At the optB88-vdW level, a neutral Zr interstitial in Zr3N2 (R-3c) (30-atom cell) shows a density of states within about 0.4 eV of the Fermi energy of 0.503 states/eV per atom.